crystal & system & theory & remark & result \\
\hline
Ru(0001), with a full layer of H in fcc hollows & C atom (in C6H18N3Sn; bonded to 3 H and N; one of 6 alike) of reacted Sn(NMe2)4 (split into C6H18N3Sn (on Ru) and C2H7N (with H from the slab, with no bond to the surface)), coverage 0.99 per nm² & RPBE ΔSCF on r²SCAN+rVV10 geometries & its lab check passed, but had no case like this; other products may be lower; the hole is probably overscreened in this small cell; a charge-transfer final state, so the main line may lie higher & Fermi-referenced C 1s XPS binding energy calibrated to a single measured peak 285.44 eV \\
amorphous Al₂O₃ with 7.2 OH groups/nm² & C atom (in a molecule with no bond to the surface; bonded to H and 2 C; one of 5 alike) of intact adsorbed PhSH, adsorption density 0.90 nm⁻² & PBEsol ΔSCF on r²SCAN+rVV10 geometries & its lab check passed, but had no case like this; one small patch, and a learned potential made the glass; the surface is metastable, as it has a lower form & C 1s XPS peak position on a binding-energy scale zeroed at the adsorbate-free surface's vacuum level and calibrated with one measured line 290.07 eV \\
α-SiO₂(0001) (quartz) with 9.7 geminal Si–OH groups per nm² & C atom (in C8H25N4Zr; bonded to 3 H and N; one of 8 alike) of reacted Zr(NMe2)4 (turned into C8H25N4Zr (with H from the slab, on O)), adsorption density 0.70 nm⁻² & HSE06 ΔSCF on r²SCAN+rVV10 geometries & its lab check passed, but had no case like this; other products may be lower & C 1s XPS peak position on a binding-energy scale zeroed at the adsorbate-free surface's vacuum level and calibrated with one measured line 290.70 eV \\
clean RuAl(110) & C atom (bonded to H, 2 C and Ru; C-C 1.42 to 1.43 Å, C-Ru 2.22 Å; one of 3 alike) of intact adsorbed Ru(EtCp)2, adsorption density 1.00 nm⁻² & r²SCAN ΔSCF on r²SCAN+rVV10 geometries & its lab check passed, but had no case like this; partly dissociated, with a bond stretched by over 18%; at best metastable, as a reacted form is lower; a charge-transfer final state, so the main line may lie higher & Fermi-referenced C 1s XPS binding energy calibrated to a single measured peak 284.86 eV \\
clean W(110) surface & C atom (bonded to O, and to 4 W of the surface) of intact adsorbed CO, adsorption density 0.88 nm⁻² & PBEsol ΔSCF on r²SCAN+rVV10 geometries & its lab check passed, but had no case like this & Fermi-referenced C 1s XPS binding energy calibrated to a single measured peak 284.91 eV \\
(2×2) phase of fcc-site O on Ir(111) at 1/4 ML coverage & C atom (bonded to 3 H and N; C-N 1.38 Å) of intact adsorbed SiMe3(NMe2), adsorption density 0.98 nm⁻² & RPBE ΔSCF on r²SCAN+rVV10 geometries & its lab check passed, but had no case like this; at best metastable, as a reacted form is lower & Fermi-referenced C 1s XPS binding energy calibrated to a single measured peak 284.71 eV \\
hydroxylated monoclinic HfO2(-111), with 2.3 terminal OH and 2.3 bridging OH per nm² & C atom (bonded to 2 H, O and C; one of 3 alike) of intact adsorbed (3-aminopropyl)triethoxysilane, coverage 0.76 per nm² & r²SCAN ΔSCF on r²SCAN+rVV10 geometries & its lab check passed, but had no case like this; partly dissociated, with a bond stretched by over 18%; a bond of the surface opens & C 1s XPS peak position on a binding-energy scale zeroed at the adsorbate-free surface's vacuum level and calibrated with one measured line 291.28 eV \\
clean Mo(110) surface & C atom (bonded to H and 2 C, and to 2 Mo of the surface; one of 2 alike) of intact adsorbed pyrrole, adsorption density 0.89 nm⁻² & r²SCAN ΔSCF on r²SCAN+rVV10 geometries & its lab check passed, but had no case like this & Fermi-referenced C 1s XPS binding energy calibrated to a single measured peak 284.25 eV \\
OH/H-terminated Si(100)-(2×1) (one of each per dimer, all OH on the same side of the dimer row) & C atom (in C2HF3O2; bonded to 2 O and C, and to Si of the surface) of reacted CF3COOH (inserted into a surface Si-Si bond), adsorption density 0.85 nm⁻² & HSE06 ΔSCF on r²SCAN+rVV10 geometries & other products may be lower & C 1s XPS peak position on a binding-energy scale zeroed at the adsorbate-free surface's vacuum level and calibrated with one measured line 292.44 eV \\
gaseous bis(dimethylamino)dimethylsilane (SiMe2(NMe2)2) & C atom (bonded to 3 H and Si; one of 2 alike), isolated molecule & HSE06 ΔSCF on r²SCAN+rVV10 geometries & - & vacuum-referenced C 1s core-level binding energy calibrated against one experimental peak 289.60 eV; C 1s binding energy shift relative to C bonded to 4 H in gas-phase CH₄ -1.24 eV \\
non-crystalline Si₃N₄ functionalized with NH₂ at 4.3 groups/nm² and NH at 4.3 groups/nm² & C atom (in C4H8O; bonded to H, O and C, and to N of the surface) of reacted butanal (inserted into a surface Si-N bond), adsorption density 0.86 nm⁻² & HSE06 ΔSCF on r²SCAN+rVV10 geometries & its lab check passed, but had no case like this; one small patch, and a learned potential made the glass; the surface is metastable, as it has a lower form; other products may be lower & C 1s XPS peak position on a binding-energy scale zeroed at the adsorbate-free surface's vacuum level and calibrated with one measured line 291.02 eV \\
Si-terminated bare CoSi₂(111) surface (outermost trilayer Si-Co-Si) & C atom (bonded to H, 2 C and Pt; one of 3 alike) of intact adsorbed Pt(MeCp)Me3, adsorption density 0.91 nm⁻² & PBEsol ΔSCF on r²SCAN+rVV10 geometries & its lab check passed, but had no case like this & Fermi-referenced C 1s XPS binding energy calibrated to a single measured peak 284.69 eV \\
clean Rh(111) surface & C atom (in C2H6N; bonded to 3 H and N; one of 2 alike) of the adsorbed product of the step Hf(NMe2)4 → Hf(NMe2)3* + NMe2*, adsorption density 1.01 nm⁻² & RPBE ΔSCF on r²SCAN+rVV10 geometries & its lab check passed, but had no case like this; the product may have lower forms & Fermi-referenced C 1s XPS binding energy calibrated to a single measured peak 285.13 eV \\